DFT results

crystal, space group, experimental value, theory, remark, result
Na2Cu(SeO4)2, P-1, -, r2SCAN+U, -, magnetic polarization J 0.063 T
Mg₂Ti₃VS₈, Cm, -, DFT-r2SCAN, -, occupation n_3d per Ti atom 2.6; occupied Ti 3d band center relative to the Fermi level -3.08 eV; occupation n_3d per V atom 3.7; occupied V 3d band center relative to the Fermi level -1.63 eV; occupation n_3p per S atom 4.9; occupied S 3p band center relative to the Fermi level -3.79 eV
VFeNi₆, P4/mmm, -, DFT-r2SCAN, -, bulk modulus B0 226 GPa
La₆P₂OSe₃, C2/m, -, r2SCAN+rVV10, "metallic, and in good metals electrons carry most of the heat", bulk modulus divided by modulus of rigidity 1.76; vl 4.78 km/s; shear wave velocity 2.72 km/s; mean acoustic wave velocity 3.02 km/s; Debye characteristic temperature 304 K; minimum lattice thermal conductivity κ_min 0.65 W/m-K
PtP2O7, P-1, -, DFT-r2SCAN, -, DOS effective mass md* of the conduction band 1.5 m0; effective density of states in the conduction band at room temperature 4.8e+19 cm⁻³; splitting between the lowest and second-lowest conduction bands 0.29 eV; mh 2.4 m0; hole density-of-states effective mass 2.4 m0; effective valence band density of states (300 K) 9.5e+19 cm⁻³
Fe₃Ni₁₂Cu, P4/mmm, -, DFT-r2SCAN, -, occupation n_3d per Fe atom 6.6; occupied Fe 3d band center relative to the Fermi level -3.72 eV; occupation n_3d per Ni atom 8.8; occupied Ni 3d band center relative to the Fermi level -2.36 eV; occupation n_3d per Cu atom 9.7; occupied Cu 3d band center relative to the Fermi level -3.06 eV
Ce₂WN₄, I4/mmm, -, DFT-r2SCAN, -, formation energy from the elements -1.36 eV per atom
SmIrSi₃, I4mm, -, DFT-r2SCAN, -, mean Bader basin volume V_Bader of Sm 17.6 Å³; mean Bader basin volume V_Bader of Ir 25.7 Å³; mean Bader basin volume V_Bader of Si 14.6 Å³
LiLu(CN2)2, Pbcn, -, DFT-r2SCAN, -, occupation n_2p per N atom 4.0; centre of gravity of the occupied N 2p states with respect to the top of the valence band -3.44 eV
CaB₂C, P4₂/mbc, -, DFT-r2SCAN, -, theoretical band gap Eg 0.00 eV
MgIn₂Se₄, R-3m, -, r2SCAN+rVV10 shifted to the HSE06 gap, -, zero-frequency electronic refractive index 2.54; high-frequency relative permittivity 6.47; 589 nm refractive index 2.78; birefringence in the long-wavelength limit 0.218; birefringence Δn at 589 nm 0.401; direct absorption edge (α = 1 μm⁻¹) 1.92 eV
Sr₄LaMn₅O₁₅, C2/m, -, r2SCAN+U, -, electron effective mass along a direction 13° from [100] 1.5 m0; effective electron mass m*e (⊥ to that direction) 0.14 m0
SrAu₅In, I-4m2, -, DFT-r2SCAN, -, shear modulus 20.5 GPa; Young's modulus 57.5 GPa; Poisson's ratio 0.40; crystal density 13.6 g/cc; bulk modulus B 97.9 GPa; universal anisotropy index A^U 1.3
La₂CeBr₆, C2/m, -, r2SCAN+rVV10, -, b-axis electron effective mass 0.56 m0; electron mass 26° off the [101] direction 1.7 m0
CsGdMnSe₃, Cmcm, -, r2SCAN+rVV10, -, valence-band separation Ev1 − Ev2 within the VBM spin channel 0.00 eV
C₉H₁₃Cl₂CuN₃, P-1, -, r2SCAN+rVV10, -, average net Bader charge per N atom -1.23 e; average net Bader charge per H atom 0.14 e; average net Bader charge per Cu atom 1.06 e; average net Bader charge per C atom 0.26 e; average net Bader charge per Cl atom -0.72 e
ordered MoTe₁.₅Se₀.₅, Pm, -, r2SCAN+rVV10, -, solar absorptance of an opaque sample 60 %; visible light transmission (VLT) through a 10 nm film 35 %; hyperbolic window width 0.00 eV; average imaginary part of the interband relative permittivity (800–2500 nm) 11
Ba₅Pt₂Ag, I4/mcm, -, DFT-r2SCAN, -, PDOS(EF) of barium 5d orbitals per eV per atom of Ba 0.70; PDOS(EF) of platinum 5d orbitals per eV per atom of Pt 0.10; PDOS(EF) of silver 4d orbitals per eV per atom of Ag 0.025
Li₂BaSiSe₄, I-42m, band gap 2.47 eV (tetragonal), r2SCAN+rVV10, -, theoretical smallest valence-to-conduction band separation at the same k-point 2.32 eV
Mg₂NbMoO₆, R3, -, r2SCAN+U shifted to the HSE06 gap, -, zero-frequency electronic refractive index 2.24; high-frequency relative permittivity 5.03; 589 nm refractive index 2.43; birefringence in the long-wavelength limit 0.009; birefringence Δn at 589 nm 0.013; direct absorption edge (α = 1 μm⁻¹) 2.56 eV
Ta₂Sn, I4/mmm, -, DFT-r2SCAN, -, absorptive part of the interband relative permittivity at 0.5 eV 7.1; absorptive part of the interband relative permittivity at 0.75 eV 32; absorptive part of the interband relative permittivity at 1 eV 31; absorptive part of the interband relative permittivity at 1.25 eV 33; absorptive part of the interband relative permittivity at 1.5 eV 25; absorptive part of the interband relative permittivity at 2 eV 23
Ba₃Pd₂In₉, Immm, -, DFT-r2SCAN, -, real part of the relative permittivity at 633 nm -3.1; imaginary part of the relative permittivity at 633 nm 19
TlAlO₂, R32, -, DFT-r2SCAN, -, occupation n_2p per O atom 5.2; centre of gravity of the occupied O 2p states with respect to the top of the valence band -2.64 eV
Hf₄AlAs, I422, -, DFT-r2SCAN, -, magnitude of the Al quadrupole coupling constant 16.4 MHz; maximum aluminum nuclear quadrupole resonance (NQR) frequency 4.93 MHz; principal EFG component Vzz at the As site 5.25 ×10²¹ V/m²; asymmetry parameter of the electric field gradient at As 0.00; magnitude of the As quadrupole coupling constant 39.4 MHz; maximum arsenic nuclear quadrupole resonance (NQR) frequency 19.7 MHz